First-principles data

## hafnium(IV) oxide (Pca2₁), substitutional Si impurity at the Hf site adjacent to a substitutional Sr impurity at the Hf site
HSE06 results
remark: some electrons of Si_Hf–Sr_Hf(-4) may be the host's own
magnetic moment (q = -4): 0 μ_B